First-principles data

- hydroxylated monoclinic HfO2(001), with 7.6 bridging OH per nm², Cl atom (in Cl5Si2; bonded to Si, and to Hf of the surface) of the adsorbed product of the step O-H* + Si2Cl6 → O-Si(SiCl3)Cl2* + HCl (SiCl3 = trichlorosilyl), coverage 0.95 per nm²: r²SCAN+rVV10 (remark: the product may have lower forms) d_Cl-Si 2.15 Å, interatomic distance of the Cl-Hf bond (adsorbate to substrate) 2.92 Å, height h above the top non-H atom of the adsorbate-free slab 1.5 Å
- Si0.5Ge0.5(100), with OH on each dimer's Si and H on its Ge, on alternate sides of the row, Cl atom (bonded to Si of the surface) of reacted ClF3 (split into Cl (on Si) and 3 × F (on Si)), coverage 0.82 per nm²: r²SCAN+rVV10 (remark: one random arrangement of the alloy; other products may be lower) interatomic distance of the Cl-Si bond (adsorbate to substrate) 2.04 Å, height h above the top non-H atom of the adsorbate-free slab 1.6 Å